[r2SCAN ΔSCF on r2SCAN+rVV10 geometries] hydroxyl-covered monoclinic HfO₂(1̄11) with OH densities of 2.3 nm⁻² (terminal) and 2.3 nm⁻² (bridging), C atom (in C2H6ClSi; bonded to 3 H and Si; one of 2 alike) of reacted SiMe2Cl2 (split into C2H6ClSi (on Hf and O) and Cl (on Hf)), coverage 0.76 per nm² (remark: its lab check passed, but had no case like this; other products may be lower): EB(C 1s) (adsorbate-free surface E_vac = 0, calibrated to one experimental line) = 289.17 eV
[r2SCAN ΔSCF on r2SCAN+rVV10 geometries] clean Si(100)-p(2×2) with buckled dimers, C atom (in C5H5; bonded to H and 2 C; C-C 1.42 Å) of the adsorbed product of the step MgCp2 → Mg(C5H5)* + C5H5*, coverage 0.85 per nm² (remark: its lab check passed, but had no case like this; the product may have lower forms; less sure, as electrons probably drifted into a level that the hole pulls down): EB(C 1s) (adsorbate-free surface E_vac = 0, calibrated to one experimental line) = 289.37 eV
[PBEsol ΔSCF on r2SCAN+rVV10 geometries] amorphous Al2O3 with 7.2 OH per nm², C atom (bonded to 3 H and C; one of 4 alike) of intact adsorbed SiH2(NEt2)2, coverage 0.45 per nm² (remark: its lab check passed, but had no case like this; one small patch, and a learned potential made the glass; the surface is metastable, as it has a lower form): EB(C 1s) (adsorbate-free surface E_vac = 0, calibrated to one experimental line) = 290.13 eV
[PBEsol ΔSCF on r2SCAN+rVV10 geometries] bare AlN(10-10), C atom (in C9H24HfN3; bonded to 3 H and C; one of 3 alike) of reacted Hf(NEtMe)4 (split into C9H24HfN3 (on Al and N) and C3H8N (on Al)), coverage 0.59 per nm² (remark: its lab check passed, but had no case like this; other products may be lower): EB(C 1s) (adsorbate-free surface E_vac = 0, calibrated to one experimental line) = 290.11 eV
[r2SCAN ΔSCF on r2SCAN+rVV10 geometries] monoclinic ZrO₂(1̄11) hydroxylated to 4.5 bridged OH groups/nm², C atom (bonded to H, N and C) of intact adsorbed pyrrole, coverage 0.75 per nm² (remark: its lab check passed, but had no case like this): EB(C 1s) (adsorbate-free surface E_vac = 0, calibrated to one experimental line) = 290.00 eV
[r2SCAN ΔSCF on r2SCAN+rVV10 geometries] low-cristobalite SiO₂ (101) facet terminated by single silanols at 4.9/nm², C atom (in C9H24N3O3Zr; bonded to H, N, C and O) of the adsorbed product of the step O-Zr(NEtMe)3* + O3 → O-Zr(NEtMe)2(NMeCHMe-OOOH)* (earlier: Zr(NEtMe)4 binds at O-H and loses NEtMe as HNEtMe), coverage 0.61 per nm² (remark: its lab check passed, but had no case like this; the product may have lower forms): EB(C 1s) (adsorbate-free surface E_vac = 0, calibrated to one experimental line) = 292.00 eV
[RPBE ΔSCF on r2SCAN+rVV10 geometries] Ru(0001) with a quarter monolayer of atomic oxygen adsorbed at hcp hollows in a (2×2) arrangement, C atom (bonded to 3 H and N; C-N 1.47 Å; one of 3 alike) of intact adsorbed SiH2(NMe2)2, coverage 0.99 per nm² (remark: its lab check passed, but had no case like this; at best metastable, as a reacted form is lower; a bond of the surface opens): C 1s core-level binding energy relative to EF (calibrated against one experimental peak) = 284.80 eV
[PBEsol ΔSCF on r2SCAN+rVV10 geometries] a-Si₃N₄ carrying 4.3 F and 4.3 NH per square nanometre, C atom (bonded to 3 H and N; one of 8 alike) of intact adsorbed Hf(NMe2)4, coverage 0.86 per nm² (remark: its lab check passed, but had no case like this; one small patch, and a learned potential made the glass; the surface is metastable, as it has a lower form): EB(C 1s) (adsorbate-free surface E_vac = 0, calibrated to one experimental line) = 290.78 eV
[HSE06 ΔSCF on r2SCAN+rVV10 geometries] (110)-oriented GaAs whose outermost Ga atoms each carry one OH and whose outermost As atoms each carry one H, C atom (in C2H5Zn; bonded to 3 H and C) of the adsorbed product of the step O-H* + ZnEt2 → O-ZnEt* + C2H6, coverage 0.74 per nm² (remark: its lab check passed, but had no case like this; the surface is metastable, as it has a lower form; the product may have lower forms): EB(C 1s) (adsorbate-free surface E_vac = 0, calibrated to one experimental line) = 289.25 eV
[HSE06 ΔSCF on r2SCAN+rVV10 geometries] hydroxylated anatase TiO2(001), with 4.7 terminal OH per nm², C atom (in C3H6O; bonded to O and 2 C, and to O of the surface) of reacted acetone (turned into C3H7O2 (with OH from the slab, on Ti)), coverage 0.78 per nm² (remark: the real surface's full reconstruction is left out; other products may be lower): EB(C 1s) (adsorbate-free surface E_vac = 0, calibrated to one experimental line) = 293.61 eV
[PBEsol ΔSCF on r2SCAN+rVV10 geometries] clean (111) surface of iridium, C atom (bonded to H and 2 C) of intact adsorbed HfCp(NMe2)3, coverage 0.98 per nm² (remark: its lab check passed, but had no case like this; partly dissociated, with a bond stretched by over 18%): C 1s core-level binding energy relative to EF (calibrated against one experimental peak) = 283.87 eV
[RPBE ΔSCF on r2SCAN+rVV10 geometries] clean (111) surface of copper, C atom (in C8H13Pt; bonded to H, 2 C and Pt; one of 4 alike) of the adsorbed product of the step Pt(MeCp)Me3 → Pt(MeCp)Me2* + Me*, coverage 1.14 per nm² (remark: its lab check passed, but had no case like this; the product may have lower forms; the hole is probably overscreened in this small cell; a charge-transfer final state, so the main line may lie higher): C 1s core-level binding energy relative to EF (calibrated against one experimental peak) = 284.52 eV